Relaxed structures from a DFT study of interstitial Ag in MgZnSe2 (P-4m2)

They can include metastable forms and reference structures, such as a clean host or a free molecule. Learned potentials proposed many of the starting structures, and made any amorphous part.

A periodic cell (AgMg12Se24Zn12, net moment 1 μB), relaxed in r2SCAN+rVV10:
49
Lattice="-4.0806 -8.1612 -5.8158 4.0806 -8.1612 5.8158 -8.1612 4.0806 5.8158" pbc="T T T"
Zn -6.124 -6.178 -2.879
Se -2.087 -12.256 -1.573
Se -6.08 -8.199 -1.481
Se -2.003 -8.198 -1.517
Se -6.082 -4.111 -1.518
Se -2.002 -4.077 -1.386
Mg -0.074 -12.268 -0.097
Mg -8.117 -8.188 0.029
Mg -4.04 -8.192 0.021
Mg -12.202 -4.083 0.023
Mg -8.098 -4.1 0.022
Mg -4.084 -4.092 0.053
Se -0.035 -14.301 1.548
Se -4.06 -10.239 1.524
Se -0.04 -10.2 1.521
Se -4.039 -6.153 1.532
Se -8.121 -6.14 1.532
Se 0.037 -6.142 1.51
Se 0.044 -2.035 1.534
Se -8.015 -2.085 1.563
Se -4.009 -2.045 1.552
Zn -6.094 -10.247 2.894
Zn -2.048 -10.238 2.919
Zn -10.162 -6.129 2.877
Zn -6.078 -6.147 2.899
Zn -1.995 -6.126 2.885
Zn -1.979 -2.049 2.926
Zn 2.063 -10.134 2.986
Zn -10.146 -2.101 2.971
Zn -6.008 -2.076 2.965
Se -6.079 -8.198 4.244
Se -6.072 -12.236 4.341
Se -1.927 -8.172 4.26
Se 2.084 -8.131 4.31
Se -6.063 -4.134 4.317
Se -2.01 -4.105 4.275
Se -6.059 -0.01 4.313
Mg -3.925 -8.194 5.745
Mg -8.117 -4.094 5.809
Mg -4.019 -4.114 5.83
Mg -0.004 -4.112 5.826
Mg 0.059 -8.173 5.856
Mg -8.073 0.002 5.852
Ag -6.082 -8.152 7.284
Se -4.058 -2.075 7.344
Se -3.971 -6.131 7.375
Se 0.035 -6.133 7.357
Zn -6.097 -2.051 8.69
Zn -1.958 -6.107 8.768

A periodic cell (AgMg12Se24Zn12, net moment 1 μB), relaxed in r2SCAN+rVV10:
49
Lattice="-4.0806 -8.1612 -5.8158 4.0806 -8.1612 5.8158 -8.1612 4.0806 5.8158" pbc="T T T"
Mg -4.114 -8.138 -5.777
Zn -6.041 -6.132 -2.884
Se -1.951 -12.225 -1.565
Se -2.013 -8.161 -1.551
Se -6.087 -8.188 -1.529
Se -6.09 -4.065 -1.535
Se -2.015 -4.092 -1.494
Mg -3.978 -12.26 -0.113
Mg 0.028 -12.225 0.038
Mg -4.043 -8.171 -0.023
Mg -8.117 -8.145 -0.007
Mg -8.085 -4.061 0.026
Mg -4.068 -4.083 -0.005
Se 0.059 -14.26 1.545
Se -4.002 -10.181 1.533
Se 0.007 -10.182 1.533
Se -8.133 -6.114 1.509
Se -4.091 -6.134 1.49
Se 0.007 -6.139 1.504
Se -8.121 -2.02 1.531
Se -4.07 -2.034 1.5
Se 0.03 -2.039 1.512
Zn -2.047 -6.143 2.844
Zn -1.994 -10.152 2.932
Zn 2.013 -10.23 2.926
Zn -10.175 -6.099 2.875
Zn -6.102 -6.101 2.871
Zn 2.018 -6.123 2.899
Zn -10.147 -2.024 2.917
Zn -6.089 -2.042 2.881
Zn -2.026 -2.035 2.859
Zn -6.128 -10.072 2.989
Se -2.014 -4.093 4.18
Se 2.054 -8.159 4.28
Se -6.095 -8.089 4.321
Se -2.024 -8.12 4.313
Se -6.124 -4.075 4.261
Se -6.092 -0.031 4.309
Se -6.103 -12.21 4.425
Mg -4.087 -4.079 5.739
Mg 0.028 -8.151 5.808
Mg -4.049 -8.146 5.839
Mg -8.153 -4.09 5.803
Mg -8.139 -0.006 5.831
Se -4.125 -2.005 7.339
Se -4.135 -6.125 7.365
Se 0.107 -6.145 7.359
Ag -1.943 -4.053 7.369
Zn -2.051 -6.185 8.807

A periodic cell (AgMg12Se24Zn12, charge -1), relaxed in r2SCAN+rVV10:
49
Lattice="-4.0806 -8.1612 -5.8158 4.0806 -8.1612 5.8158 -8.1612 4.0806 5.8158" pbc="T T T"
Zn -6.087 -6.058 -2.94
Se -2.099 -12.252 -1.756
Se -2.045 -8.197 -1.515
Se -6.122 -8.079 -1.544
Se -2.04 -4.063 -1.521
Se -6.108 -4.067 -1.403
Mg -0.182 -12.26 -0.016
Mg -4.003 -12.221 -0.025
Mg -8.15 -8.138 -0.006
Mg -4.099 -8.123 0.004
Mg -4.054 -4.05 0.027
Mg -0.024 -4.076 0.008
Mg -8.193 -4.037 -0.01
Se 0.116 -14.329 1.547
Se 0.145 -10.162 1.512
Se -4.262 -10.124 1.506
Se -8.172 -6.085 1.498
Se -4.11 -6.087 1.54
Se -0.111 -6.134 1.476
Se -8.135 -2.007 1.535
Se -4.069 -1.994 1.525
Se -0.048 -2.004 1.472
Zn -2.075 -11.886 1.742
Zn -10.239 -6.094 2.82
Zn 1.949 -6.143 2.787
Zn -6.233 -10.156 2.893
Zn -6.154 -6.114 2.914
Zn -2.089 -5.959 2.921
Zn -10.141 -2.06 2.946
Zn -6.094 -2.011 2.905
Zn -2.04 -1.944 2.911
Zn 2.055 -10.119 2.973
Ag -2.043 -9.731 3.094
Se -6.144 -12.21 4.276
Se -6.235 -8.139 4.315
Se 1.99 -8.074 4.331
Se -6.112 -4.058 4.267
Se -2.017 -3.944 4.298
Se -6.135 -0.004 4.329
Se -2.128 -7.715 4.567
Mg -8.17 -12.208 5.788
Mg -8.148 -4.106 5.8
Mg -4.068 -4.088 5.795
Mg -4.223 -8.089 5.885
Mg -0.035 -8.079 5.875
Se -4.154 -2.042 7.286
Se -4.114 -6.057 7.408
Se -0.076 -6.089 7.421
Zn -2.088 -6.137 8.752

A periodic cell (AgMg12Se24Zn12, charge -1), relaxed in r2SCAN+rVV10:
49
Lattice="-4.0806 -8.1612 -5.8158 4.0806 -8.1612 5.8158 -8.1612 4.0806 5.8158" pbc="T T T"
Zn -6.151 -6.069 -2.976
Zn -2.171 -6.003 -3.002
Ag -2.728 -10.082 -2.892
Se -2.094 -12.357 -1.585
Se -6.138 -8.14 -1.626
Se -6.162 -4.053 -1.561
Se -2.087 -4.05 -1.567
Se -2.105 -7.916 -1.536
Mg -4.117 -8.097 -0.055
Mg -4.118 -4.052 -0.047
Mg -8.173 -4.033 -0.016
Se -0.425 -2.018 1.173
Se -0.073 -14.146 1.406
Se -4.041 -10.171 1.441
Se 0.001 -6.202 1.393
Se -8.074 -6.114 1.375
Se -4.228 -1.983 1.428
Se -4.07 -6.076 1.494
Se -8.227 -1.999 1.509
Se 0.023 -10.161 1.701
Zn -1.998 -6.091 2.812
Zn -2.206 -2.012 2.809
Zn -6.055 -10.211 2.858
Zn -2.061 -10.149 2.926
Zn -6.068 -6.087 2.915
Zn -6.187 -1.97 2.878
Zn 2.072 -10.144 2.98
Zn -8.511 -6.103 3.903
Se -6.031 -8.216 4.245
Se 2.03 -8.075 4.238
Se -6.017 -3.967 4.25
Se -2.028 -4.046 4.2
Se -6.123 -12.219 4.264
Se -2.053 -8.084 4.261
Se -6.14 0.046 4.268
Mg -8.188 -12.123 5.746
Mg -8.147 -7.934 5.745
Mg -8.132 -4.257 5.728
Mg -0.001 -4.068 5.748
Mg -8.207 -0.069 5.737
Mg -4.058 -8.127 5.812
Mg 0 -8.095 5.752
Mg -4.019 -4.038 5.784
Mg -4.066 -0.005 5.75
Se -4.097 -6.075 7.324
Se -0.049 -6.082 7.31
Se -4.04 -2.014 7.309
Zn -6.159 -2.047 8.603
Zn -2.066 -6.089 8.708

A periodic cell (AgMg12Se24Zn12, charge -1), relaxed in r2SCAN+rVV10:
49
Lattice="-4.0806 -8.1612 -5.8158 4.0806 -8.1612 5.8158 -8.1612 4.0806 5.8158" pbc="T T T"
Zn -6.348 -6.121 -2.758
Se -2.034 -4.098 -1.584
Se -2.032 -12.233 -1.522
Se -2.04 -8.124 -1.549
Se -6.192 -4.03 -1.466
Se -6.154 -8.195 -1.438
Mg -4.069 -4.045 -0.061
Mg -4.059 -12.247 0.032
Mg -4.064 -8.161 0.012
Mg -0.016 -4.07 -0.013
Mg -8.282 -3.956 -0.012
Mg -8.147 -8.15 0.128
Se -0.034 -10.203 1.505
Se -4.023 -6.066 1.457
Se 0.004 -6.114 1.521
Se -8.18 -6.008 1.485
Se -3.962 -2.046 1.522
Se 0.035 -2.022 1.524
Se -4.12 -10.202 1.553
Se -0.282 -14.273 1.671
Se -7.871 -2.019 1.687
Zn -10.184 -2.041 2.747
Zn -6.098 -5.89 2.767
Zn -2.066 -10.207 2.892
Zn -10.17 -6.1 2.919
Zn -2.033 -6.121 2.909
Zn 2.042 -6.125 2.916
Zn -1.966 -2.035 2.931
Zn -6.125 -10.22 3.084
Zn -5.885 -2.035 3.051
Se -6.162 -12.537 4.126
Se -6.146 -7.885 4.111
Se -2.051 -8.168 4.278
Se 2.06 -8.188 4.267
Se -2.009 -4.089 4.307
Se -6.047 -4.061 4.372
Se -6.067 -0.021 4.391
Mg -4.153 -8.283 5.74
Mg -8.125 -12.198 5.814
Ag -6.166 -10.191 5.816
Mg -8.122 -8.189 5.808
Mg 0.016 -8.201 5.777
Mg -8.157 -4.072 5.794
Mg -4.017 -4.106 5.882
Se -4.153 -6.238 7.246
Se -0.059 -6.181 7.291
Se -4.055 -2.063 7.408
Zn -2.128 -6.362 8.587
Zn -6.133 -6.138 8.68

A periodic cell (AgMg12Se24Zn12, net moment 1 μB), relaxed in r2SCAN+rVV10:
49
Lattice="-4.0806 -8.1612 -5.8158 4.0806 -8.1612 5.8158 -8.1612 4.0806 5.8158" pbc="T T T"
Zn -2.106 -6.048 -2.985
Ag -2.753 -10.094 -2.95
Zn -6.167 -6.092 -2.948
Se -6.131 -8.148 -1.591
Se -6.156 -4.057 -1.569
Se -2.103 -4.05 -1.614
Se -2.026 -12.286 -1.53
Se -2.021 -8.003 -1.513
Mg -4.093 -8.125 -0.052
Mg -4.109 -4.03 -0.058
Mg -4.083 -12.206 -0.034
Mg -8.176 -4.014 -0.03
Se -0.467 -2.016 1.166
Se -8.049 -6.091 1.416
Se -0.053 -14.265 1.477
Se -4.066 -10.16 1.475
Se -3.989 -6.074 1.457
Se 0.029 -6.083 1.465
Se -8.222 -1.984 1.486
Se -4.239 -1.998 1.46
Se -0.008 -10.169 1.576
Zn -5.979 -6.076 2.818
Zn -2.218 -2.013 2.834
Zn -6.093 -10.191 2.861
Zn -2.06 -10.164 2.905
Zn -1.979 -6.076 2.872
Zn -6.208 -1.979 2.883
Zn -8.563 -6.123 3.847
Se -6.103 -8.142 4.23
Se 1.986 -8.085 4.203
Se -6.087 -4.029 4.239
Se -2.03 -4.031 4.235
Se -6.129 -12.21 4.257
Se -2.057 -8.107 4.252
Se -6.133 0.049 4.264
Mg -8.223 -0.031 5.696
Mg -8.13 -8.111 5.843
Mg -4.08 -8.107 5.784
Mg -0.017 -8.117 5.77
Mg -8.116 -4.086 5.827
Mg -4.053 -4.047 5.775
Mg -4.073 0.005 5.764
Se -4.094 -6.074 7.311
Se -0.034 -6.085 7.302
Se -4.052 -2.012 7.297
Zn -6.101 -2.009 8.639
Zn -6.113 -6.066 8.717
Zn -2.059 -6.084 8.69
Mg -4.139 -3.994 11.516

A periodic cell (AgMg24Se48Zn24, charge +1), relaxed in r2SCAN+rVV10:
97
Lattice="0 8.1612 11.6317 8.1612 -12.2419 0 8.1612 12.2419 0" pbc="T T T"
Mg 12.251 -4.066 -0.001
Mg 4.154 -0.073 -0.001
Mg 16.25 -0.071 -0.001
Ag 2.046 2.039 0.008
Se 8.16 -6.094 1.536
Se 4.087 -2.068 1.54
Se 8.167 -2.037 1.529
Se 12.241 -2.037 1.53
Se 8.19 2.039 1.513
Se 12.221 2.039 1.514
Se 4.084 6.147 1.537
Se 8.166 6.116 1.523
Se 12.24 6.116 1.523
Se 8.157 10.175 1.539
Se 8.074 -10.199 1.555
Se 4.178 2.041 1.554
Zn 6.111 -6.11 2.9
Zn 10.203 -6.107 2.906
Zn 6.135 -2.053 2.909
Zn 10.203 -2.04 2.911
Zn 10.206 2.039 2.924
Zn 6.133 6.131 2.9
Zn 10.203 6.12 2.904
Zn 6.111 10.189 2.911
Zn 10.202 10.187 2.909
Zn 2.046 2.042 2.955
Zn 6.27 2.034 2.995
Zn 14.144 2.033 2.992
Se 6.122 -4.084 4.294
Se 10.201 -4.077 4.292
Se 2.043 -0.007 4.28
Se 6.131 -0.015 4.303
Se 10.205 -0.002 4.295
Se 14.278 -0.013 4.303
Se 2.043 4.091 4.281
Se 6.13 4.091 4.289
Se 10.204 4.081 4.288
Se 14.278 4.09 4.287
Se 6.12 8.158 4.295
Se 10.201 8.155 4.287
Mg 8.163 -4.082 5.809
Mg 4.08 0.001 5.816
Mg 8.176 -0.004 5.824
Mg 12.232 -0.008 5.824
Mg 4.087 4.071 5.805
Mg 8.17 4.098 5.814
Mg 12.238 4.099 5.813
Mg 4.077 8.159 5.81
Mg 8.164 8.159 5.812
Mg 12.238 8.161 5.811
Mg 8.167 12.242 5.817
Mg 8.159 16.311 5.804
Se 8.154 -6.129 7.329
Se 8.157 -2.046 7.345
Se 4.083 2.042 7.332
Se 8.159 2.049 7.332
Se 12.257 2.048 7.328
Se 4.09 6.113 7.331
Se 8.164 6.125 7.342
Se 12.242 6.126 7.34
Se 4.087 10.194 7.346
Se 8.165 10.201 7.332
Se 12.24 10.202 7.331
Se 8.169 14.283 7.332
Zn 10.211 2.187 8.64
Zn 2.04 5.975 8.64
Zn 6.11 -2.04 8.712
Zn 10.202 -2.042 8.672
Zn 6.117 2.051 8.713
Zn 6.129 6.111 8.72
Zn 10.204 6.147 8.714
Zn 14.277 6.111 8.718
Zn 6.134 10.201 8.714
Zn 10.203 10.202 8.713
Zn 6.135 14.295 8.713
Zn 10.207 14.257 8.711
Se 6.097 0.005 10.083
Se 10.203 0.085 10.072
Se 2.042 4.044 10.112
Se 6.123 4.079 10.102
Se 10.205 4.116 10.113
Se 14.284 4.08 10.102
Se 2.042 8.073 10.075
Se 6.147 8.159 10.087
Se 10.204 8.172 10.101
Se 14.258 8.159 10.086
Se 6.148 12.247 10.082
Se 10.204 12.233 10.098
Mg 8.089 0.072 11.627
Mg 4.089 4.067 11.628
Mg 8.156 4.096 11.629
Mg 8.174 8.152 11.629
Mg 12.231 8.152 11.629
Mg 8.173 12.248 11.625
Mg 12.232 12.249 11.627
Mg 4.156 12.314 11.626
Mg 8.155 16.309 11.628

A periodic cell (AgMg24Se48Zn24, charge -1), relaxed in r2SCAN+rVV10:
97
Lattice="0 8.1612 11.6317 8.1612 -12.2419 0 8.1612 12.2419 0" pbc="T T T"
Mg 12.222 -4.069 0.022
Mg 0.009 0.001 0.006
Mg 12.196 0.003 0.004
Mg 8.147 8.171 0.016
Mg 7.933 -0.053 0.06
Mg 4.263 -0.047 0.052
Se 8.376 2.11 1.439
Se 8.099 -10.21 1.528
Se 8.144 -6.166 1.534
Se 3.999 -2.168 1.546
Se 8.237 -2.168 1.543
Se 12.254 -2.025 1.534
Se 12.282 2.033 1.526
Se 3.868 2.111 1.467
Se 4.072 6.145 1.548
Se 8.131 6.144 1.542
Se 12.231 6.077 1.531
Se 8.135 10.212 1.537
Zn 6.094 0.355 1.922
Ag 6.151 2.864 2.598
Zn 6.106 -6.163 2.921
Zn 10.183 -6.125 2.923
Zn 6.126 -2.141 2.886
Zn 10.234 -2.078 2.931
Zn 1.95 2.054 2.925
Zn 10.271 2.066 2.925
Zn 14.268 2.054 2.935
Zn 10.182 6.112 2.902
Zn 6.102 6.271 2.949
Zn 10.162 10.15 2.93
Zn 6.115 10.284 2.924
Se 6.11 -4.158 4.316
Se 10.2 -4.107 4.33
Se 2.029 -0.016 4.283
Se 10.198 -0.004 4.281
Se 14.275 0.042 4.333
Se 1.97 4.083 4.314
Se 10.214 4.092 4.311
Se 14.259 4.074 4.332
Se 10.179 8.124 4.327
Se 6.115 8.292 4.334
Se 6.114 -0.157 4.419
Se 6.092 4.457 4.548
Mg 8.15 -4.1 5.84
Mg 4.048 -0.045 5.842
Mg 8.178 -0.042 5.84
Mg 12.214 0.007 5.82
Mg 3.988 4.087 5.846
Mg 8.194 4.087 5.845
Mg 12.23 8.143 5.835
Mg 8.176 12.253 5.823
Mg 12.223 4.097 5.86
Mg 16.282 4.099 5.866
Mg 4.078 8.146 5.853
Mg 8.148 8.149 5.855
Se 4.075 2.029 7.334
Se 8.152 2.028 7.336
Se 4.046 10.215 7.337
Se 8.182 10.219 7.338
Se 8.146 -6.116 7.399
Se 8.18 -2.075 7.382
Se 12.239 2.039 7.355
Se 4.003 6.112 7.371
Se 8.203 6.111 7.367
Se 12.219 6.125 7.391
Se 12.211 10.163 7.385
Se 8.138 14.283 7.357
Zn 6.105 6.061 8.638
Zn 6.115 -2.057 8.722
Zn 6.114 2.029 8.724
Zn 10.188 2.046 8.712
Zn 6.115 10.206 8.662
Zn 10.199 14.287 8.701
Zn 10.213 -2.085 8.775
Zn 14.259 6.123 8.755
Zn 2.019 6.16 8.804
Zn 10.186 6.162 8.796
Zn 10.18 10.148 8.774
Zn 6.106 14.27 8.754
Se 6.102 8.125 9.9
Se 6.109 -0.01 10.103
Se 10.172 0.011 10.084
Se 6.108 4.064 10.101
Se 10.2 4.071 10.108
Se 14.263 4.074 10.129
Se 14.267 8.159 10.134
Se 6.11 12.224 10.114
Se 10.213 12.254 10.072
Se 10.172 16.306 10.109
Se 2.107 8.16 10.202
Se 10.098 8.154 10.202
Mg 8.151 -0.025 11.627
Mg 4.053 4.018 11.618
Mg 8.159 4.016 11.62
Mg 12.226 12.218 11.625
Mg 4.039 12.284 11.613
Mg 8.186 12.291 11.598

A periodic cell (AgMg24Se48Zn24, net moment 1 μB), relaxed in r2SCAN+rVV10:
97
Lattice="0 8.1612 11.6317 8.1612 -12.2419 0 8.1612 12.2419 0" pbc="T T T"
Mg 8.151 -0.003 0.001
Mg 12.233 -0.007 0.001
Se 8.159 -6.109 1.519
Se 4.083 -2.047 1.529
Se 8.161 -2.037 1.529
Se 12.236 -2.04 1.529
Se 8.193 2.041 1.52
Se 12.203 2.039 1.516
Se 4.077 6.131 1.522
Se 8.158 6.123 1.519
Se 12.237 6.124 1.516
Se 8.15 10.193 1.53
Se 8.011 -10.2 1.602
Se 4.225 2.039 1.607
Zn 6.115 -6.105 2.888
Zn 10.199 -6.112 2.896
Zn 6.125 -2.046 2.907
Zn 10.199 -2.04 2.914
Zn 2.04 2.041 2.892
Zn 10.2 2.039 2.926
Zn 6.119 6.134 2.894
Zn 10.199 6.125 2.897
Zn 6.109 10.193 2.911
Zn 10.199 10.198 2.895
Zn 6.266 2.03 3.012
Zn 14.128 2.031 3.009
Se 6.121 -4.08 4.289
Se 10.194 -4.081 4.292
Se 2.039 0.001 4.268
Se 6.15 -0.035 4.326
Se 10.199 -0.004 4.304
Se 14.251 -0.031 4.324
Se 2.037 4.079 4.262
Se 6.138 4.109 4.29
Se 10.197 4.091 4.288
Se 14.257 4.112 4.287
Se 6.105 8.161 4.293
Se 10.194 8.162 4.282
Mg 8.156 -4.08 5.821
Mg 4.078 -0.002 5.803
Mg 4.086 4.056 5.782
Mg 8.16 4.127 5.816
Mg 12.234 4.127 5.813
Mg 16.307 4.053 5.779
Mg 4.066 8.158 5.824
Mg 8.151 8.168 5.804
Mg 12.236 8.171 5.805
Mg 8.16 12.238 5.803
Mg 8.18 -0.019 5.858
Mg 12.217 -0.024 5.856
Se 8.132 -6.155 7.299
Se 4.076 2.033 7.326
Se 8.14 2.074 7.31
Se 12.258 2.072 7.306
Se 4.096 6.086 7.304
Se 8.159 10.204 7.332
Se 12.238 10.206 7.334
Se 8.165 14.273 7.325
Se 8.173 -2.057 7.382
Se 8.162 6.148 7.35
Se 12.222 6.149 7.351
Se 4.051 10.18 7.384
Zn 10.202 2.22 8.64
Zn 2.029 5.942 8.625
Zn 6.111 -2.043 8.724
Zn 6.114 2.048 8.71
Zn 6.115 6.114 8.716
Zn 14.275 6.116 8.712
Zn 10.189 6.185 8.737
Zn 6.122 10.198 8.717
Zn 10.199 10.204 8.713
Zn 10.202 14.235 8.709
Zn 6.124 14.291 8.706
Zn 10.19 -2.058 8.796
Se 10.198 0.179 10.034
Se 2.029 7.963 10.044
Se 6.109 0.006 10.09
Se 6.114 4.08 10.101
Se 14.276 4.081 10.097
Se 10.196 4.162 10.114
Se 6.122 8.157 10.095
Se 10.193 8.199 10.121
Se 14.265 8.155 10.096
Se 6.126 12.247 10.087
Se 10.198 12.222 10.105
Se 10.195 16.245 10.106
Mg 8.131 0.025 11.623
Mg 4.074 4.082 11.622
Mg 8.151 4.093 11.626
Mg 12.239 4.088 11.626
Mg 4.095 8.139 11.627
Mg 16.287 8.137 11.629
Ag 2.038 10.197 11.63
Mg 8.158 12.246 11.626
Mg 12.236 12.247 11.627
Mg 4.102 12.263 11.623
Mg 8.152 16.321 11.623

A periodic cell (AgMg12Se24Zn12, charge +1), relaxed in r2SCAN+rVV10:
49
Lattice="-4.0806 -8.1612 -5.8158 4.0806 -8.1612 5.8158 -8.1612 4.0806 5.8158" pbc="T T T"
Zn -6.139 -6.177 -2.923
Zn -2.062 -10.32 -2.78
Zn -2.05 -6.005 -2.792
Se -5.993 -4.09 -1.626
Se -2.072 -12.315 -1.466
Se -6.148 -8.168 -1.502
Se -2.07 -8.158 -1.458
Se -2.027 -4.004 -1.486
Mg -7.963 -4.087 -0.13
Mg 0.004 -12.255 0.008
Mg -4.14 -8.174 0.047
Mg 0.014 -8.143 0.019
Mg -4.065 -4.079 0.032
Se 0.002 -14.326 1.512
Se -0.021 -10.207 1.492
Se -8.173 -6.102 1.531
Se -4.105 -6.119 1.534
Se -0.044 -6.102 1.525
Ag -10.184 -4.088 1.477
Se -8.16 -2.065 1.521
Se -4.097 -2.033 1.53
Se -0.025 -2.014 1.543
Se -4.118 -10.219 1.554
Zn -2.048 -10.166 2.874
Zn -6.118 -6.102 2.934
Zn -2.073 -6.119 2.923
Zn 2.005 -6.119 2.861
Zn -6.112 -2.057 2.927
Zn -2.084 -2.041 2.936
Zn -6.142 -10.2 2.952
Se 1.888 -8.16 4.222
Se -2.093 -8.162 4.29
Se -6.145 -8.15 4.297
Se -6.127 -4.078 4.31
Se -2.061 -4.081 4.296
Se -6.129 -0.017 4.303
Se -6.134 -12.253 4.37
Mg 3.876 -8.184 5.693
Mg -4.115 -8.152 5.823
Mg -0.084 -8.155 5.834
Mg -4.088 -4.078 5.831
Mg -0.055 -4.087 5.849
Mg -8.136 0.011 5.838
Mg -4.105 -0.014 5.833
Se -4.077 -6.118 7.356
Se -0.028 -6.124 7.365
Se -4.087 -2.046 7.367
Zn -6.147 -6.113 8.666
Zn -2.053 -6.138 8.76

A periodic cell (AgMg12Se24Zn12, charge +1), relaxed in r2SCAN+rVV10 with forces of up to 0.16 eV/Å left:
49
Lattice="-4.0806 -8.1612 -5.8158 4.0806 -8.1612 5.8158 -8.1612 4.0806 5.8158" pbc="T T T"
Zn -6.16 -6.087 -2.947
Zn -2.067 -10.095 -2.835
Se -6.041 -8.168 -1.632
Se -6.193 -4.077 -1.55
Se -2.207 -4.1 -1.615
Se -2.096 -12.252 -1.478
Se -2.061 -8.104 -1.518
Mg -8.014 -8.181 -0.138
Mg -0.216 -4.111 -0.137
Mg -0.011 -12.234 -0.005
Mg -4.097 -8.166 0.01
Mg -8.217 -4.088 -0.017
Mg -4.182 -4.082 -0.008
Se -0.054 -14.287 1.48
Se -4.138 -10.203 1.516
Se -0.073 -10.194 1.497
Se -8.184 -6.154 1.5
Se -4.122 -6.121 1.51
Se -0.073 -6.129 1.525
Se -8.191 -2.057 1.516
Se -4.135 -2.056 1.53
Se -0.035 -2.085 1.492
Zn 1.975 -10.241 2.819
Zn -10.253 -2.047 2.829
Zn -6.145 -10.189 2.921
Zn -2.104 -10.202 2.891
Zn -6.134 -6.137 2.898
Zn -2.124 -6.12 2.929
Zn -6.169 -2.061 2.911
Zn -2.086 -2.085 2.876
Zn 1.975 -6.301 3.042
Se -6.172 -12.238 4.278
Se 1.981 -8.282 4.336
Se -6.151 -8.158 4.282
Se -2.092 -8.169 4.275
Se -6.154 -4.099 4.274
Se -2.089 -4.085 4.286
Se -6.162 -0.017 4.328
Mg -4.113 -8.176 5.808
Mg -0.087 -8.179 5.835
Mg 4.055 -8.173 5.809
Mg -8.171 -4.084 5.797
Mg -4.129 -4.109 5.805
Mg -0.084 -4.095 5.843
Se -4.112 -6.139 7.338
Se -0.062 -6.14 7.35
Se -4.118 -2.048 7.333
Ag -6.163 -0.094 7.323
Zn -2.086 -6.118 8.74

A periodic cell (AgMg12Se24Zn12, charge +1), relaxed in HSE06:
49
Lattice="-4.0806 -8.1612 -5.8158 4.0806 -8.1612 5.8158 -8.1612 4.0806 5.8158" pbc="T T T"
Zn -2.048 -10.204 -2.899
Zn -6.253 -6.132 -2.818
Zn -2.039 -6.123 -2.848
Se -2.066 -12.243 -1.532
Se -6.123 -8.181 -1.513
Se -2.042 -8.17 -1.521
Se -6.102 -4.07 -1.528
Se -2.031 -4.071 -1.528
Mg -0.07 -12.179 -0.001
Mg -8.143 -8.171 0.021
Mg -4.08 -8.158 -0.001
Mg -0.013 -8.148 0.008
Mg -8.102 -4.134 0.002
Mg -4.061 -4.088 -0.008
Mg -0.007 -4.091 0.007
Mg -0.065 -0.063 -0.003
Se -4.075 -10.198 1.517
Se -0.009 -10.181 1.527
Se -8.166 -6.133 1.534
Se -4.059 -6.118 1.512
Se -0.003 -6.118 1.521
Se 0.008 -2.059 1.527
Se -4.05 -2.043 1.505
Se -0.083 -14.283 1.56
Se -8.07 -2.037 1.568
Zn -6.122 -10.2 2.845
Zn -6.101 -5.99 2.822
Zn -2.045 -10.189 2.901
Zn 2.019 -10.2 2.911
Zn -2.025 -6.109 2.913
Zn 2.026 -6.118 2.905
Zn -2.025 -2.053 2.903
Zn -5.968 -2.044 2.996
Se -6.119 -12.32 4.252
Se -2.026 -8.155 4.28
Se 2.026 -8.16 4.276
Se -6.128 -8.086 4.253
Se -6.115 -4.076 4.326
Se -2.047 -4.078 4.295
Se -6.109 -0.007 4.325
Ag -6.117 -10.203 5.825
Mg 0.004 -8.169 5.801
Mg -4.022 -8.104 5.807
Mg -4.061 -4.076 5.827
Mg -0.014 -4.068 5.808
Se -4.102 -6.11 7.346
Se -0.014 -6.124 7.314
Se -4.095 -2.044 7.346
Zn -2.05 -6.254 8.64

A periodic cell (AgMg12Se24Zn12, net moment 1 μB), relaxed in HSE06:
49
Lattice="-4.0806 -8.1612 -5.8158 4.0806 -8.1612 5.8158 -8.1612 4.0806 5.8158" pbc="T T T"
Zn -6.292 -6.131 -2.795
Se -2.05 -12.238 -1.524
Se -6.137 -8.192 -1.476
Se -2.041 -8.15 -1.535
Se -6.142 -4.051 -1.498
Se -2.032 -4.083 -1.55
Mg -4.082 -12.237 0.009
Mg -0.019 -12.223 -0.002
Mg -4.074 -8.159 0.003
Mg -0.003 -8.151 -0.006
Mg -8.175 -4.058 0
Mg -4.066 -4.065 -0.031
Mg -0.007 -4.083 -0.004
Mg -0.018 -0.013 -0.001
Mg -8.146 -8.163 0.064
Se -4.095 -10.199 1.531
Se -0.022 -10.192 1.518
Se -8.176 -6.08 1.51
Se -4.042 -6.093 1.48
Se 0.001 -6.117 1.52
Se -4.014 -2.043 1.511
Se 0.014 -2.043 1.52
Se -0.173 -14.279 1.612
Se -7.988 -2.026 1.618
Zn -6.099 -5.958 2.803
Zn -2.057 -10.196 2.901
Zn 2.025 -10.206 2.892
Zn -10.198 -6.116 2.911
Zn -2.031 -6.115 2.909
Zn 2.038 -6.121 2.91
Zn -10.195 -2.038 2.872
Zn -2.005 -2.048 2.915
Zn -6.122 -10.213 2.952
Zn -5.939 -2.038 3.022
Se -6.133 -12.416 4.204
Se -6.133 -7.999 4.194
Se -2.035 -8.159 4.282
Se 2.043 -8.171 4.276
Se -6.085 -4.072 4.345
Se -2.031 -4.085 4.301
Se -6.09 -0.009 4.354
Ag -6.133 -10.199 5.819
Mg -4.075 -8.176 5.779
Mg 0.01 -8.182 5.791
Mg -4.044 -4.089 5.847
Se -4.128 -6.165 7.298
Se -0.032 -6.149 7.297
Se -4.074 -2.053 7.37
Zn -2.081 -6.289 8.622
